Simulation summary

Compound	Space group	Method	Lowest optical phonon at the zone centre (negative if imaginary) [cm⁻¹]
TeCl3	Cm	PET-MAD-S 1.6+D3(BJ) (machine-learned potential)	49.50